crystal; symmetry; case; theory; remark; defect formation enthalpy ΔH_f [eV]
Pd4CuAl3; P4/mmm; neutral Pd-on-Al antisite (14-fold site), 32-atom cell, from the pure elements; HSE06; doubtful: it includes the strain energy of another functional's geometry; 1.34
In6P2AsSb3; Pmm2; neutral In interstitial, 24-atom cell, from the pure elements; r²SCAN+SOC; doubtful: it includes the strain energy of another functional's geometry; 2.12
ordered Ga0.25Al0.75As; Cm, monoclinic; neutral arsenic vacancy (V_{As}) (site 3 of 8), 32-atom host supercell, chemical potentials taken from the elemental phases; PET-OMat-S (machine-learned potential); -; 3.53
Mg3CdZn2Se6; Cm; neutral Mg vacancy (site 1 of 3), 36-atom cell, from the pure elements; LDA; doubtful: it includes the strain energy of another functional's geometry; 5.18
Ba6RhSb2; P31m; neutral Rh interstitial, 27-atom cell, from the pure elements; PBEsol; -; -0.58
VNb2Hf2C5; R-3m, rhombohedral; neutral vanadium vacancy (Vac_{V}), 40-atom host supercell, chemical potentials taken from the elemental phases; PET-OMAD-S (machine-learned potential); -; 5.19
ordered Hf0.5Ti1.5CN; P4/mmm, tetragonal; neutral nitrogen vacancy (V_{N}) (next to 2 Hf and 4 Ti), 32-atom host supercell, chemical potentials taken from the elemental phases; r2SCAN; -; 3.55
Ge4Bi3InTe10; Pm; neutral Ge vacancy (site 3 of 4), 36-atom cell, from the pure elements; rVV10; -; 1.21
Mo2WTa; Imm2, orthorhombic; neutral nitrogen at an interstitial site (N_{i}), 36-atom host supercell, chemical potentials taken from the elemental phases; PET-OMat-S (machine-learned potential); -; -0.08
LaY3Te4; Cmmm; neutral La vacancy, 32-atom cell, from the pure elements; SevenNet-0 (machine-learned potential); -; 0.83
LaOH; R-3m, rhombohedral; neutral lanthanum vacancy (V_{La}), 24-atom host supercell, chemical potentials taken from the elemental phases; HSE06; doubtful: it includes the strain energy of another functional's geometry; 11.76
MgCd2HgTe4; I-42m; neutral Cd interstitial, 40-atom cell, from the pure elements; r²SCAN+D3(BJ); -; 1.96
ordered W0.75Mo0.25S0.75Se1.25; P3m1, trigonal; neutral sulfur vacancy (V_{S}) (site 3 of 3), 36-atom host supercell, chemical potentials taken from the elemental phases; r2SCAN; doubtful: it includes the strain energy of another functional's geometry; 3.56
AgAuMgBa; R3m, rhombohedral; neutral magnesium-on-gold antisite (Mg_{Au}), 32-atom host supercell, chemical potentials taken from the elemental phases; PET-MAD-S 1.6 (machine-learned potential); -; 1.47
Sr3Ca4Zn; P4/mmm; neutral C interstitial, 32-atom cell, from the pure elements; PBEsol; -; 0.75
Al3Ga3PAs5; Pm, monoclinic; neutral gallium vacancy (V_{Ga}) (next to 3 As and 1 P), 24-atom host supercell, chemical potentials taken from the elemental phases; PBEsol; doubtful; 3.50
Mg2Pb5S7; C2/m; neutral S interstitial, 42-atom cell, from the pure elements; PET-OMat-S (machine-learned potential); -; 1.54
Mo8Ti; I4/mmm, tetragonal; neutral molybdenum vacancy (V_{Mo}) (next to 6 Mo and 2 Ti), Ti-rich limit, 27-atom supercell; r²SCAN+rVV10; doubtful; 3.70
CoWTi2; P4/mmm, tetragonal; neutral tungsten vacancy (V_{W}), 32-atom host supercell, chemical potentials taken from the elemental phases; r2SCAN; -; 2.16
Ra2LaOsO6; Fm-3m; neutral Cu interstitial, 30-atom cell, from the pure elements; HSE06; "not the ground state; doubtful: it includes the strain energy of another functional's geometry"; 3.84
ordered LaZn2Ga0.5Al1.5; P-4m2, tetragonal; neutral aluminum vacancy (V_{Al}) (5-fold site), 30-atom host supercell, chemical potentials taken from the elemental phases; PBEsol; -; 1.63
ordered In0.25Ga0.75P0.75As0.25; R3m, rhombohedral; neutral gallium vacancy (V_{Ga}) (site 1 of 3), 32-atom host supercell, chemical potentials taken from the elemental phases; PET-OMAD-S (machine-learned potential); -; 1.75
BaIr4Ge6; I-42m; neutral Ge vacancy (site 2 of 2), 33-atom cell, from the pure elements; r2SCAN; doubtful; 0.88
Ga2InB2As5; Cm, monoclinic; neutral arsenic vacancy (V_{As}) (site 3 of 5), 30-atom host supercell, chemical potentials taken from the elemental phases; LDA; doubtful: it includes the strain energy of another functional's geometry; 3.12
Rh6HfSiP3; P-6, hexagonal; neutral phosphorus vacancy (V_{P}), 33-atom host supercell, chemical potentials taken from the elemental phases; r²SCAN+SOC; doubtful: it includes the strain energy of another functional's geometry; 3.11
Pd2CsF5; C2/c, monoclinic; neutral fluorine vacancy (V_{F}) (site 2 of 2), 32-atom host supercell, chemical potentials taken from the elemental phases; PET-MAD-S 1.6 (machine-learned potential); -; 2.49
Al2AuPtCa; P4/nmm, tetragonal; neutral calcium-on-gold antisite (Ca_{Au}), 30-atom host supercell, chemical potentials taken from the elemental phases; r²SCAN+SOC; doubtful: it includes the strain energy of another functional's geometry; 1.57
Tl2Hg3Se4; C2/c; neutral Hg-on-Tl antisite, 36-atom cell, from the pure elements; WC; doubtful: it includes the strain energy of another functional's geometry; 1.19
ordered Cd0.5Hg0.25Zn0.25Te; Pmm2, orthorhombic; neutral cadmium-on-zinc antisite (Cd_{Zn}), 32-atom host supercell, chemical potentials taken from the elemental phases; PBEsol; -; 0.01
ordered Mg0.5Cd0.5S; Pmc21, orthorhombic; neutral cadmium-on-magnesium antisite (Cd_{Mg}), 32-atom host supercell, chemical potentials taken from the elemental phases; PET-OMAD-S (machine-learned potential); -; 1.59
CuPt6Fe; Fm-3m, cubic; neutral iron-on-copper antisite (Fe_{Cu}), 32-atom host supercell, chemical potentials taken from the elemental phases; LDA; "not the ground state; doubtful: it includes the strain energy of another functional's geometry"; -0.33
Sb4O5Br2; P21/c; neutral H interstitial, 44-atom cell, from the pure elements; r²SCAN+D3(BJ); doubtful: it includes the strain energy of another functional's geometry; 1.59